Task: estimate the r²SCAN result for triclinic Cr1 Mo5 W6 (space group No. 2).
Answer: plasma frequency 6.79 eV, r.m.s. Fermi speed 7.45 ×10⁵ m/s, product of electrical resistivity ρ and carrier mean free path λ 8.47 ×10⁻¹⁶ Ω m², lowest Drude plasma frequency 6.46 eV, ωp,max 7.01 eV and ρλ along the most favorable axis 7.86 ×10⁻¹⁶ Ω m²

Q: What does r²SCAN give for hexagonal Au2 La3 Pd3 (space group No. 189)?
A: The CIELAB lightness L* is 69, the a* is 1, the yellowness (b*) is -2 and the colour coordinate C* (CIELAB) is 2.

Q: What does r²SCAN give for monoclinic Ca1 O13 P3 Sb3 (space group No. 11)?
A: The formation energy is -2.08 eV per atom.

Q: What does r²SCAN give for trigonal Mo1 Nb2 Ti6 (space group No. 164)?
A: The interband ε2 at 0.5 eV is 131, the interband ε2 at 0.75 eV is 54, the interband ε2 at 1 eV is 33, the interband ε2 at 1.25 eV is 27, the interband ε2 at 1.5 eV is 22 and the interband ε2 at 2 eV is 17.

Q: What does r2SCAN+rVV10 give for KTlCuCl3 (space group Cmcm)?
A: The zz component of the K electric-field-gradient tensor in its principal axis system is 0.81 ×10²¹ V/m², the (Vxx − Vyy)/Vzz at the K site is 0.38, the K quadrupolar coupling constant CQ (absolute value) is 1.18 MHz, the frequency of the uppermost K NQR line is 0.604 MHz, the zz component of the Tl electric-field-gradient tensor in its principal axis system is -3.15 ×10²¹ V/m² and the (Vxx − Vyy)/Vzz at the Tl site is 0.50.

Task: estimate the r²SCAN result for trigonal Cu3 Hf4 Ir2 (space group No. 164).
Answer: CIELAB lightness L* 78, a* 2, yellowness (b*) 7 and colour coordinate C* (CIELAB) 7

Task: estimate the r2SCAN+rVV10 result for Ag2InSiTe4 (space group Fmm2).
Answer: zz component of the Ag electric-field-gradient tensor in its principal axis system 1.76 ×10²¹ V/m², (Vxx − Vyy)/Vzz at the Ag site 0.25, zz component of the In electric-field-gradient tensor in its principal axis system -4.47 ×10²¹ V/m², (Vxx − Vyy)/Vzz at the In site 0.65, In quadrupolar coupling constant CQ (absolute value) 83.5 MHz and frequency of the uppermost In NQR line 13.4 MHz

Task: estimate the r2SCAN+U result for tetragonal Ba2 O6 Sn1 V1 (space group No. 139).
Answer: magnetization M 0.00 Bohr magnetons per atom

Task: estimate the r²SCAN result for Ti3Rh2Zn (space group P4/mmm) (remark: elastically unstable).
Answer: ρ 7.70 g/cc

Task: estimate the r²SCAN result for cubic Hf1 Pd3 (space group No. 221).
Answer: Fermi-level DOS projected onto Hf 5d orbitals (per eV per Hf atom) 0.12 and Fermi-level DOS projected onto Pd 4d orbitals (per eV per Pd atom) 0.027

Q: What does r²SCAN give for monoclinic Bi6 O16 P2 Ti1 (space group No. 5)?
A: The single-crystal elastic constant C11 is 95.0 GPa, the single-crystal elastic constant C12 is 26.0 GPa, the single-crystal elastic constant C13 is 38.5 GPa, the single-crystal elastic constant C22 is 153 GPa, the single-crystal elastic constant C23 is 26.7 GPa and the single-crystal elastic constant C33 is 133 GPa.

Task: estimate the r²SCAN result for monoclinic B1 Cu1 F5 (space group No. 15).
Answer: ΔE to next VB (same spin) 0.57 eV